{"formula": "Ti2Pt2GeSi", "sg": "#160", "case": "Hf substitutional on Ti (site 1 of 4), 25% Hf", "xc": "rev-vdW-DF2", "theoretical widest gap near the Fermi level [eV]": 1.082, "theoretical gap between filled and empty levels [eV]": 1.082}
{"formula": "Y8Ge5Sn", "sg": "#82", "xc": "hybrid DFT (HSE06)", "formation energy [eV/atom]": -1.00}
{"formula": "SnGe5Si2", "sg": "#38", "case": "neutral Ge vacancy defect (site 3 of 4), 32-atom cell", "xc": "DFT (r2SCAN)", "remark": "doubtful: a label or description may not fit the structure that was computed", "mean outward shift of the defect site's first shell of neighbours [Å]": -0.598, "largest shift of a host atom [Å]": 2.220}
{"formula": "antifluorite Mg2Ge", "sg": "#225", "case": "Bi substitutional on Mg, 1 in 32", "xc": "DFT (r2SCAN)", "remark": "doubtful", "substitution energy [eV]": 2.25}
{"formula": "Gd2Mo3O12", "sg": "P-421m", "case": "S substituting for O (site 3 of 4), 1 in 24", "xc": "hybrid DFT (HSE06)", "theoretical widest gap near the Fermi level [eV]": 3.813, "theoretical gap between filled and empty levels [eV]": 3.813, "net spin moment of the cell [μB]": 28, "largest spin moment on one atom [μB]": 6.928}
{"formula": "rhombohedral UCaO4", "case": "neutral interstitial F atom, 24-atom cell", "xc": "PBEsol+SOC", "remark": "doubtful: the moment doesn't fit the electron count, so bands are partly filled on this k-mesh", "net spin moment of the cell [μB]": 0.830, "largest spin moment on one atom [μB]": 0.137, "largest orbital moment on one atom, in size [μB]": 0.010}
{"formula": "Cd3HgS2Te2", "sg": "#156", "case": "(11-20) surface plane, 6.5 Å film", "xc": "DFT-PBEsol", "electron affinity [eV]": 3.96}
{"formula": "trigonal silver fulminate (AgNCO)", "sg": "#148", "xc": "hybrid DFT (HSE06)", "theoretical widest gap near the Fermi level [eV]": 4.233, "theoretical gap between filled and empty levels [eV]": 4.233}
{"formula": "Y2RuCo", "sg": "#225", "case": "(110) surface plane, 9.4 Å film", "xc": "DFT-PBEsol", "magnetic moment [μB/atom]": 0.20}
{"formula": "L21 TiCo2Si", "xc": "hybrid DFT (HSE06)", "density of states within about 0.2 eV of the Fermi level [states/eV per atom]": 0.127, "spin polarisation near the Fermi level [%]": 100, "largest spin moment on one atom [μB]": 1.379}
{"formula": "CaSnAs2O8", "sg": "#12", "case": "neutral Ca vacancy defect, 48-atom cell", "xc": "HISS", "theoretical gap between filled and empty levels [eV]": 3.173, "net spin moment of the cell [μB]": 2, "largest spin moment on one atom [μB]": 0.778}
{"formula": "Cs2NaLi3As2", "sg": "Pm", "case": "Hg substituting for Na, 1 in 4", "xc": "DFT (r2SCAN)", "substitution energy [eV]": 0.73}
{"formula": "Au3Ag2", "sg": "I4/mmm", "case": "(110) surface, 4.0 Å film", "xc": "EAM (force field)", "surface energy [J/m2]": 1.04}
{"formula": "CaPdAuGa2", "case": "(100) slab, about 8 Å thick (on the ordered crystal's own axes), with Ag for the outermost Au", "xc": "hybrid DFT (HSE06)", "theoretical band gap [eV]": 0.00}
{"formula": "Ba2CaCu2ZnO6", "sg": "#123", "case": "(101) surface plane, 11.0 Å film", "xc": "HSE12s", "density of states within about 0.2 eV of the Fermi level [states/eV per atom]": 0.080}
{"formula": "Ti2IrGe2", "sg": "P4/mnc", "case": "(100) surface, 12.8 Å film", "xc": "hybrid DFT (HSE06)", "work function [eV]": 3.94}